- ZnMoO₄ in #12: r2SCAN meta-GGA formation energy -1.97 eV/atom [experiment: ZnMoO4 (P-1): formation enthalpy -1139.7 kJ/mol, or -1.9687 eV/atom]
- MgSc₂MoO₆ in #146, neutral O self-interstitial, 40-atom host supercell: HSE06 hybrid DFT computed widest gap near the Fermi level 1.687 eV, computed gap between filled and empty levels 1.585 eV, net spin moment of the cell 6 μB, largest spin moment on one atom 1.205 μB
- ordered In₀.₆Ga₀.₂Al₀.₂Sb in #44: DFT-LDA (remark: doubtful: it includes the strain energy of another functional's geometry) formation energy -0.09 eV/atom
- (100)-oriented ScAlGe surface in #63, d_slab = 9.8 Å: sX-LDA (remark: doubtful: it includes the strain energy of another functional's geometry) surface energy 1.41 J/m2
- Mg₆SiO₈ in #225, neutral vacancy on the Mg sublattice, 60-atom host supercell: HSE06 hybrid DFT computed widest gap near the Fermi level 5.850 eV, computed gap between filled and empty levels 0.303 eV, net spin moment of the cell 2 μB, largest spin moment on one atom 0.350 μB
- (100)-oriented ordered Mg₀.₄Zn₀.₆S₀.₂Se₀.₈ surface in #44, d_slab = 8.0 Å: HSE06 hybrid DFT ionization potential 6.52 eV
- Sr₅Ta₃SbO₁₅ in #156: r2SCAN meta-GGA hole mass (harmonic mean over directions) 1.674 m_e
- In2Ge2O7 in Fd-3m, Mn substituting for Ge, 1 in 8: optB88-vdW (remark: doubtful: it includes the strain energy of another functional's geometry) substitution energy -1.06 eV
- (100)-oriented ordered InP₀.₆As₀.₄ surface in #5, d_slab = 14.1 Å: HSE06 hybrid DFT electron affinity 3.29 eV
- In₆SSe₈ in #8, neutral vacancy on the In sublattice (site 2 of 6), 45-atom host supercell: r²SCAN+D3(BJ) (remark: doubtful: the cells may differ in a second way, such as a distortion that only some of them made, so their differences needn't come from the stated change) mean outward shift of the defect site's first shell of neighbours -0.408 Å
- Hf2TiSe4Te2 in Cm, sheet, 2 layers: rVV10 computed band gap 0.00 eV
- (100)-oriented CsAuTe₂Se surface in #15, d_slab = 9.7 Å: DFT-LDA ionization potential 4.56 eV
- Pt₅Al in #12: SevenNet-l3i5 (machine-learned potential) volume 15.3 Å³/atom
- Ba₃SrCa₂Pd₃Ag₃ in #5: r²SCAN+D3(BJ) volume 29.0 Å³/atom
- (101)-oriented Ca₄PtAu surface in #123, d_slab = 12.1 Å: r²SCAN+D3(BJ) computed band gap 0.00 eV
- Rb₂HfCl₆, (10-11) film, around 12 Å thick, {111} surface in the parent cubic setting, substitutional Cs on the outermost Rb sites: r2SCAN meta-GGA ionization potential 7.03 eV
- MnAu7In2Sb2 in I4/mmm, neutral Sb-on-In antisite, 24-atom cell: TM (remark: not the ground state) density of states within about 0.4 eV of the Fermi level 0.428 states/eV per atom, spin polarisation near the Fermi level -12.28 %, net spin moment of the cell 9.04 μB, largest spin moment on one atom 4.156 μB
- (001)-oriented KHSe₃ surface in #2, d_slab = 6.3 Å: r2SCAN meta-GGA electron affinity 3.56 eV
- BaSrMg4Ti4O14 in Cm: HSE06 hybrid DFT energy of mixing from SrMg2Ti2O7 and BaMg2Ti2O7 in the Cm structure 1.013 meV/atom
- Ru₂Co₃Ni₅Ag₆ in #1: HSE06 hybrid DFT magnetic moment 0.92 μB/atom
- ordered In₀.₂Ga₀.₈P₀.₄As₀.₆ in #119: PET-OMat-S (machine-learned potential) shear modulus (Hill average) 37.03 GPa, Young's modulus (Hill average) 92.68 GPa, elastic constant C11 118.9 GPa, elastic constant C12 22.57 GPa, elastic constant C13 44.93 GPa, elastic constant C33 96.96 GPa
- (001)-oriented V₄W₅ surface in #12, d_slab = 13.0 Å: r2SCAN meta-GGA mean distance to the nearest neighbour 2.578 Å, distance between the film's outermost nuclei 12.06 Å, shortest distance between two atoms 2.511 Å
- CaPdPtGe₂ in #119: SevenNet-0 (machine-learned potential) formation energy -0.75 eV/atom
- Ta₂Ti₂Cu₃ in #156: DFT (PBEsol) longitudinal speed of sound in a polycrystal 5.037 km/s, transverse speed of sound in a polycrystal 2.623 km/s, elastic Debye temperature 359.2 K
- (100)-oriented NbRhPtCu surface in #119, d_slab = 3.9 Å: HSE06 hybrid DFT (remark: doubtful: it includes the strain energy of another functional's geometry) surface energy 2.40 J/m2
- Ag₃In₄Sn in #156, neutral In antisite on the Sn site, 32-atom supercell, elemental reference states: PET-OMat-S (machine-learned potential) formation energy 0.04 eV
- (101̄1)-oriented ThCd₂ surface in #191, d_slab = 15.9 Å: r²SCAN+SOC computed band gap 0.00 eV
- Co₃Pd₂Ni₃ in #160: EAM (force field) lowest optical phonon at the zone centre (negative if imaginary) 43.79 cm⁻¹
- ScRh2NiB in P4/mmm, neutral Ni vacancy, 30-atom cell, from the pure elements: DFT (PBEsol) formation energy 1.11 eV
- RbSO₄F in #2, P dopant on an O site (site 4 of 4), 1 in every 16 substituted: HSE06 hybrid DFT substitution energy -0.54 eV
- V2CdCl6 in C2/m, Nb substituting for V, 1 in 6: DFT (PBEsol) (remark: not the ground state; doubtful: the cells may be in different spin or electronic states, so their differences needn't come from the stated change) computed widest gap near the Fermi level 0.911 eV, computed gap between filled and empty levels 0.911 eV
- (112̄0)-oriented Nb₂CSb surface in #166, d_slab = 6.5 Å: r²SCAN+SOC density of states within about 0.2 eV of the Fermi level 0.745 states/eV per atom